Crystal; Case; Method; Remark; Result
C* on Mo(110) with 10.7 pre-adsorbed F* per nm²; supercell area of 1.12 nm²; rev-vdW-DF2; "this method missed its lab check on clean surfaces; the layer has a lower arrangement that the search missed"; "formation energy (against CH4(g) and H2(g)) 0.98 eV; change in adsorption energy from the clean surface (positive if weaker) 0.11 eV"
Ge vacancy near the interface of HfO₂/SiO₂ on Si₀.₇₅Ge₀.₂₅(001) pseudomorphically strained to Si; 7.3 Å into the Si0.75Ge0.25 from interface 4, the lower (001) face of Si0.75Ge0.25 against SiO2, at a site bonded to 1 Ge + 3 Si, Fermi level at the VBM of Si0.75Ge0.25, against Ge; HSE06; "one site in one model; the defect moves or rebonds away from this site; not converged with the cell's size; not checked against measurements"; "formation energy (charge -1) 3.69 eV; formation energy (charge -2) 4.27 eV"
F_O defect in a-In-Zn-O (In/Zn = 1/1); where the host O had bonds of 1.97 Å to Zn and 2.17, 2.17 and 2.22 Å to In, Fermi level at the bottom of the conduction band, with respect to 1/2 F₂ and 1/2 O₂; r2SCAN; "a learned potential made the glass; not checked against measurements; one site in one model"; formation energy (charge +1) -1.89 eV
Ga-site vacancy close to the interface of SiO₂ on the polar Al₀.₂₅Ga₀.₇₅N faces; 5.8 Å into the Al0.25Ga0.75N from interface 1, the metal face, (0001), of Al0.25Ga0.75N against SiO2, at a site bonded to 4 N, Fermi level at the VBM of Al0.25Ga0.75N, against α-Ga; HSE06; "one site in one model; not converged with the cell's size; an unsure charge correction; a hybrid's energy for a metal is a doubtful reference; not checked against measurements"; "formation energy (charge -2) 11.22 eV; formation energy (charge -3) 13.50 eV"
interstitial H near the interface of Al2O3 on In-terminated InP(001); 6.1 Å into the InP from interface 2, the lower cation-terminated (001) face of InP against Al2O3, bonded to 1 P at charge +1, bonded to 1 In at charge -1, Fermi level at the VBM of InP, against H2 molecules; HISS; "one site in one model; not checked against measurements"; "formation energy (charge +1) -0.09 eV; formation energy (charge 0) 1.70 eV"
Ir(100) with adsorbed cyclo-C(CH₂CH₃)(O)CHCCCH; -; r2SCAN+rVV10//rev-vdW-DF2; the same calculation in rev-vdW-DF2 missed its lab check; formation energy (against CH4(g), H2O(g) and H2(g)) 7.07 eV
interstitial O near the interface of amorphous Al2O3 on amorphous InGa3Zn2O8; 4.4 Å into the amorphous InGa3Zn2O8 from interface 1, bonded to 1 In + 2 O at charge +2, bonded to 1 Ga + 1 In + 1 Zn at charge -2, Fermi level at the VBM of amorphous InGa3Zn2O8, against O2 molecules; HISS; "one site in one model; not checked against measurements"; formation energy (charge 0) 0.78 eV
cyclo[CCCHCHCH] adsorbed on Al-terminated Ni2Al3(10-11); -; optB88-vdW//rev-vdW-DF2; the same calculation in rev-vdW-DF2 missed its lab check; formation energy (against CH4(g) and H2(g)) 4.73 eV
C(CHC)CHCHCHCH ring adsorbed on Al/Ru-terminated RuAl(110); -; r2SCAN+rVV10//rev-vdW-DF2; "the same calculation in rev-vdW-DF2 missed its lab check; the slab's lower magnetic state isn't used"; formation energy (against CH4(g) and H2(g)) 7.46 eV
interstitial oxygen near the 4H-SiC(112̄0)/SiO₂ interface; 1.0 Å inward from interface 2 in amorphous SiO₂, bonded to 2 Si at q = +2 and to 2 Si at q = -2, Fermi level at 4H-SiC VBM, chemical potentials from O₂ molecules; HISS; "one site in one model; includes a wider rearrangement of the stack; the defect moves or rebonds away from this site; its depth differs with its charge; not checked against measurements"; "formation energy (charge +2) -5.55 eV; formation energy (charge +1) -3.30 eV"
near-interface O vacancy at SiO₂ on fully relaxed Si₀.₂₅Ge₀.₇₅(001); 3.1 Å from interface 1 on the amorphous SiO₂ side, site bound to 2 Si, Fermi energy at the Si₀.₂₅Ge₀.₇₅ valence band edge, chemical potential from molecular O₂; HISS; "one site in one model; not converged with the cell's size; not checked against measurements"; "formation energy (charge +2) 9.23 eV; formation energy (charge +1) 8.62 eV"
SiH₂I on CH₂CHCH₂-covered, Si-terminated CoSi₂(111) (CH₂CHCH₂ coverage 6.3 nm⁻²); supercell area of 1.12 nm²; RPBE//rev-vdW-DF2; "the same calculation in rev-vdW-DF2 missed its lab check on clean surfaces; the surface itself rearranges; the layer rearranges into a higher form than its reference, and a lower one may exist; the search may have missed a lower arrangement of the layer"; "formation energy (against SiH4(g), HI(g) and H2(g)) 1.67 eV; change in adsorption energy from the clean surface (positive if weaker) 2.75 eV"
O interstitial in 1:3:6 (In:Ga:Zn) amorphous In-Ga-Zn oxide; site where it relaxes to a peroxide ion at charge 0, O bonded to Zn (1.92, 1.95, 2.24 Å) and its partner O to Zn (1.98, 2.10 Å), E_F at the conduction band bottom, against ½O₂; HSE06; "a learned potential made the glass; not checked against measurements, and a related check on crystals missed; one site in one model; includes a lasting rearrangement of the glass"; formation energy (charge -2) -1.67 eV
oxygen vacancy in amorphous In–W–O (In:W = 14:1); mean over sites, Fermi level at the conduction band minimum, against ½O₂; DD-PBE0; "a learned potential made the glass; not checked against measurements; single trapped electrons weren't searched, and may be lower in hybrids; some of its traps are shallow in r2SCAN, and may ionise in a larger cell; at some sites another trap is over 1 eV lower"; formation energy (charge 0) 3.39 eV
Rh(CH2CHCH2)2 adsorbed on Rh(111) precovered with 3.8 I per nm²; 1.57 nm² cell; RPBE//rev-vdW-DF2; the same calculation in rev-vdW-DF2 missed its lab check on clean surfaces; formation energy (against Rh(s), CH4(g) and H2(g)) 8.18 eV
Ga_Si close to the interface of the a-SiO₂/a-InGaZnO₄ heterostructure, model no. 2; 0.6 Å into the amorphous SiO2 from interface 1, at a site bonded to 4 O, Fermi level at the VBM of amorphous InGaZnO4, against α-Ga and Si; r2SCAN; "one site in one model; not checked against measurements"; "formation energy (charge 0) 4.89 eV; formation energy (charge -1) 5.05 eV"
Cu(P(CH3)3)Cp adsorbed on Al-terminated θ-CuAl2(001) precovered with 2.7 CH3CH(CH2)CH3 per nm²; supercell area of 1.83 nm²; RPBE//rev-vdW-DF2; "the same calculation in rev-vdW-DF2 missed its lab check on clean surfaces; the search may have missed a lower arrangement of the layer"; "formation energy (against Cu(P(CH3)3)Cp(g)) 1.00 eV; change in adsorption energy from the clean surface (positive if weaker) 1.46 eV"
zirconium substituting for aluminum near the interface of amorphous ZrO₂ on amorphous Al₂O₃; 5.0 Å into the amorphous Al2O3 from interface 1, at a site bonded to 5 O, Fermi level at the VBM of amorphous ZrO2, against hcp Zr and fcc Al; r2SCAN; "one site in one model; not checked against measurements"; formation energy (charge +1) -3.65 eV
interstitial hydrogen close to the interface of o-HfO₂(100) with amorphous SiO₂; 3.5 Å into the orthorhombic HfO2 from interface 1, bonded to 1 O at charge +1, bonded to 3 Hf at charge -1, Fermi level at the VBM of orthorhombic HfO2, against H2 molecules; r2SCAN; "one site in one model; the H stays a proton, with its electrons on the stack's own atoms; not checked against measurements"; formation energy (charge 0) 2.75 eV
CH₂OH adsorbed on C₂H₅-precovered Ru(0001) with 5.9 C₂H₅ per nm²; supercell area of 1.02 nm²; RPBE//rev-vdW-DF2; the same calculation in rev-vdW-DF2 missed its lab check on clean surfaces; "formation energy (against CH4(g), H2O(g) and H2(g)) 2.79 eV; change in adsorption energy from the clean surface (positive if weaker) 1.08 eV"
AlH(CH₃) adsorbed on (110)-oriented, Al/Co-terminated CoAl after prior adsorption of 3.3 PF₃ per nm²; supercell area of 0.91 nm²; RPBE//rev-vdW-DF2; "the same calculation in rev-vdW-DF2 missed its lab check on clean surfaces; a bond is so stretched that an adsorbate may be little more than its pieces"; "formation energy (against Al(s) and CH4(g)) -1.02 eV; change in adsorption energy from the clean surface (positive if weaker) 0.10 eV"
NH₂ on aluminum-terminated D0₂₃-structured ZrAl₃(110); -; RPBE//rev-vdW-DF2; the same calculation in rev-vdW-DF2 missed its lab check; formation energy (against NH3(g) and H2(g)) -1.15 eV
atomic Al adsorbed on Al/Ir-terminated IrAl(110) precovered with 7.8 Cl per nm²; supercell area of 1.02 nm²; RPBE//rev-vdW-DF2; "the same calculation in rev-vdW-DF2 missed its lab check on clean surfaces; the surface itself rearranges; the layer rearranges into a higher form than its reference, and a lower one may exist; an adsorbed state may be short-lived"; "formation energy (against Al(s)) 1.26 eV; change in adsorption energy from the clean surface (positive if weaker) 1.93 eV"
ScCp adsorbed on Al/Sc-terminated Al3Sc(111) precovered with 6.9 Sc per nm²; supercell area of 1.16 nm²; rev-vdW-DF2; this method missed its lab check on clean surfaces; "formation energy (against Sc(s), CH4(g) and H2(g)) 2.81 eV; change in adsorption energy from the clean surface (positive if weaker) -0.76 eV"